NaCu2VSe4 in P-42m, on the lattice of AgCu2VSe4; BLYP; wavenumber of the lowest-lying optical phonon at the Brillouin zone centre (negative if imaginary): 42.86 1/cm
MoRh3Ru3Ta in P-6m2, No. 187; PET-OMAD-S (machine-learned potential); E$_f$: -0.30 eV per atom